Computed values

compound; space group; functional; bulk modulus [GPa]
Ba₃Mn₂O₃S₄; P6₃; CHGNet 0.3.0 (machine-learned potential); 39
NiPtF₆; R-3; SevenNet-0 (machine-learned potential); 42